With r2SCAN, we obtain for a substitutional P impurity at the S site in monoclinic MgCu2SiS2Se2 in C2 (1 in 8) a substitution energy of 1.6 eV.
With r2SCAN, we obtain for a substitutional S impurity at the O site (next to 1 Zn) in orthorhombic Sr2ZnO3 in Immm (1 in 15) a substitution energy of 2.2 eV.
Calculations on a substitutional As impurity at the S site (site 5 of 5) in trigonal Mg3Zn5S5Te3 in P3m1 (1 in 15) with mBEEF (remark: doubtful: it includes the strain energy of another functional's geometry) yield a substitution energy of 2.1 eV.
With HSE06, we obtain for Ge substituting for Al (site 3 of 3) in In2Ga2Al3N7 in Cm (1 in 6) (remark: doubtful: it includes the strain energy of another functional's geometry) a substitution energy of 4.0 eV.
With PBEsol, we obtain for a substitutional Cr impurity at the Cu site in a sheet of copper metagermanate (CuGeO3) (1 in 6) a substitution energy of -2.2 eV.
Calculations on Nb substituting for Sc in ScRhAu2 in P4/mmm (1 in 8) with PET-OMAD-S (machine-learned potential) yield a substitution energy of 2.2 eV.
With BEEF-vdW, we obtain for a substitutional Cd impurity at the Cu site in rhombohedral Sc4AgCu2Zn in R-3m (1 in 8) (remark: doubtful: it includes the strain energy of another functional's geometry) a substitution energy of 0.1 eV.
Calculations on a substitutional Hg impurity at the Zn site (site 3 of 6) in trigonal Mg2Zn6S5Se3 in P3m1 (1 in 18) with SevenNet-0 (machine-learned potential) yield a substitution energy of 1.3 eV.
Calculations on As substituting for P in BaPdCu5P2 in P4/mmm (1 in 8) with HSE06 yield a substitution energy of 0.2 eV.
Calculations on a substitutional Fe impurity at the Ru site in tetragonal Ti2TaRu4Al in P4/mmm (1 in 16) with PBEsol yield a substitution energy of 0.7 eV.
Calculations on a substitutional Zn impurity at the Ga site (site 3 of 5) in triclinic In2Ga5P3Sb4 in P1 (1 in 15) with PBEsol yield a substitution energy of 0.4 eV.
Calculations on a substitutional Sn impurity at the P site (site 4 of 6) in triclinic RuP3 in P-1 (1 in 36) with HSE06 (remark: doubtful: it includes the strain energy of another functional's geometry) yield a substitution energy of 3.1 eV.